According to HSEsol, LiSrP (P63/mmc) has a magnetic moment of 0.0 μB per atom.

According to GGA-PBE, Y2MgSe4 (Fd-3m) has a volume of 28 Å³ per atom.

At the G0W0 with spin-orbit coupling level, Cs2LiScI6 (Fm-3m) shows a calculated band gap of 4.2 eV.

At the PBEsol+U+V level, VO (Pbcm) (element: V) shows a mean U by linear response of 5.94 eV, a mean V to the ligands by linear response of 0.71 eV and a d share of the valence-band top by PBEsol+U+V of 77 %.

According to r²SCAN, LiB3O5 (P21) has a magnetic moment of 0.0 μB per atom.

At the r²SCAN level, TiVNiAl7 (I4/mmm) shows a formation energy of -0.4 eV per atom.

According to r2SCAN+rVV10, BeGaReO6 (P21) has a bulk modulus of 37 GPa.

At the GGA-PBE level, La2GeHI (R3m) shows a calculated band gap of 1.0 eV.

According to G0W0@r2SCAN, LiH4BO4 (I-4) has a least direct gap by G0W0 from r2SCAN of 9.35 eV and an excess of the least direct gap over the band gap by G0W0 from r2SCAN of 0.15 eV.

At the r²SCAN level, Cu2FeTiS4 (P-4m2) shows a density of 3.99 g/cm³, a cohesive energy of 4.37 eV/atom and a states at Fermi level of 0.376 per eV per atom.

According to GGA-PBE, MnPtAs (F-43m) has a formation energy of -0.3 eV per atom.

At the r2SCAN+rVV10 level, MnTiO3-II shows a magnetic moment of 0.0 μB per atom.